[r2SCAN+rVV10] ordered Hg0.5Zn0.5Te [Cm]: first-neighbor distance r(Zn–Te) = 2.63 angstrom, first-neighbor distance r(Hg–Te) = 2.81 angstrom
[r2SCAN] SrPdF6 [R-3]: first-neighbor distance r(Pd–F) = 1.91 angstrom, first-neighbor distance r(Sr–F) = 2.45 angstrom
[r2SCAN+U] barium manganese tantalate [P-3m1]: first-neighbor distance r(Ta–O) = 1.92 angstrom, first-neighbor distance r(Mn–O) = 2.18 angstrom, first-neighbor distance r(Ba–O) = 2.89 angstrom
[r2SCAN] Ti6CN2 [P42/mnm]: first-neighbor distance r(Ti–N) = 2.07 angstrom, first-neighbor distance r(Ti–C) = 2.09 angstrom
[r2SCAN] dipotassium pentafluoroaluminate [P4/mmm]: first-neighbor distance r(Al–F) = 1.79 angstrom, first-neighbor distance r(K–F) = 2.80 angstrom
[r2SCAN+rVV10] tetragonal CsAuBr3 perovskite [I4/mmm]: first-neighbor distance r(Au–Br) = 2.45 angstrom, first-neighbor distance r(Cs–Br) = 3.86 angstrom
[r2SCAN] Y3AgO6 [P-1]: first-neighbor distance r(Ag–O) = 1.99 angstrom, first-neighbor distance r(Y–O) = 2.21 angstrom
[r2SCAN] Ba2GaTaO6 [Fm-3m]: first-neighbor distance r(Ta–O) = 2.00 angstrom, first-neighbor distance r(Ga–O) = 2.03 angstrom, first-neighbor distance r(Ba–O) = 2.85 angstrom
[r2SCAN] cubic Sr2ZnMoO6: first-neighbor distance r(Mo–O) = 1.91 angstrom, first-neighbor distance r(Zn–O) = 2.06 angstrom, first-neighbor distance r(Sr–O) = 2.80 angstrom
[r2SCAN] double perovskite Ba2YbRuO6: first-neighbor distance r(Ru–O) = 1.96 angstrom, first-neighbor distance r(Yb–O) = 2.19 angstrom, first-neighbor distance r(Ba–O) = 2.93 angstrom
[r2SCAN+rVV10] TlCuSe [P4/nmm]: first-neighbor distance r(Cu–Se) = 2.50 angstrom, first-neighbor distance r(Tl–Se) = 3.16 angstrom
[r2SCAN] V3S [P42/nbc]: first-neighbor distance r(V–S) = 2.35 angstrom
[r2SCAN] SrSi(AsO4)2 [C2/m]: first-neighbor distance r(As–O) = 1.65 angstrom, first-neighbor distance r(Si–O) = 1.73 angstrom, first-neighbor distance r(Sr–O) = 2.58 angstrom
[r2SCAN+U] ilmenite-type MgMnO3: first-neighbor distance r(Mn–O) = 1.90 angstrom, first-neighbor distance r(Mg–O) = 2.01 angstrom
[r2SCAN+U] YNi2SbO6 [R3]: first-neighbor distance r(Sb–O) = 1.98 angstrom, first-neighbor distance r(Ni–O) = 2.03 angstrom, first-neighbor distance r(Y–O) = 2.19 angstrom
[r2SCAN] Na3Ca3GaP4 [P63mc]: first-neighbor distance r(Ga–P) = 2.37 angstrom, first-neighbor distance r(Na–P) = 2.79 angstrom, first-neighbor distance r(Ca–P) = 2.96 angstrom